## O-site N near the a-Al<sub>2</sub>O<sub>3</sub>/a-InGaZnO<sub>4</sub> interface, 6.6 Å into the amorphous InGaZnO4 from interface 2, at a site bonded to 2 Ga + 1 In + 1 Zn
HISS results
remark: one site in one model; a metastable level in HSE06; the glass itself may hold the carrier; includes a wider rearrangement of the stack; not converged with the cell's size; an unsure charge correction; its depth differs with its charge; the same calculation in HSE06 missed its lab check
E(+3/+2) − E<sub>V</sub>, with E<sub>V</sub> of amorphous InGaZnO<sub>4</sub>: 2.94 eV

## an O vacancy with added N near the interface of amorphous SiO2 on amorphous InGaZnO4, 6.3 Å into the amorphous InGaZnO4 from interface 2
TASK results
remark: one site in one model; includes a wider rearrangement of the stack; the same calculation in HSE06 missed its lab check
E(+2/-1) − E<sub>V</sub>, with E<sub>V</sub> of amorphous InGaZnO<sub>4</sub>: 1.34 eV

## O interstitial near the amorphous HfO<sub>2</sub>/amorphous InGaZnO<sub>4</sub> interface, 0.0 Å into the amorphous HfO2 from interface 1, bonded to 2 O at charge +2, bonded to 1 Ga + 1 Hf + 1 Zn at charge -2
r2SCAN results
remark: one site in one model; a metastable level in HSE06; the glass itself may hold the carrier; includes a wider rearrangement of the stack; the defect moves or rebonds away from this site; not converged with the cell's size; its depth differs with its charge; the same calculation in HSE06 missed its lab check
E(-1/-2) − E<sub>V</sub>, with E<sub>V</sub> of amorphous InGaZnO<sub>4</sub>: 0.71 eV